DFT results

Task: estimate the r²SCAN+rVV10 result for BaTiSe3 in Cc.
Answer: shortest Ti–Se distance 2.38 Å and shortest Ba–Se distance 3.31 Å

Q: What does r²SCAN+U give for the copper manganese tin chloride CuMn2SnCl8 in P2/m?
A: The shortest Cu–Cl distance is 2.36 Å, the shortest Mn–Cl distance is 2.49 Å and the shortest Sn–Cl distance is 2.75 Å.